At the PBEsol level, ZnPd₇Sb₂As₂ [I4/mmm] shows a mean atomic volume of 18.4 Å3/atom.